Simulation summary

Within r2SCAN+rVV10, a free-standing wurtzite (P6_3mc) AlN(11-20) slab with 10 cation layers (1 NH3 adsorbed on each surface per 27 Å² cell) (remark: not checked against measurements) is found to have a surface stress along the 4.97 Å cell edge (tensile positive) of -0.99 N/m, a transverse surface stress (90° to the 4.97 Å cell axis, tensile > 0) of -1.14 N/m and an absolute value of the shear surface stress τxy with x parallel to the 4.97 Å lattice vector of 0.00 N/m.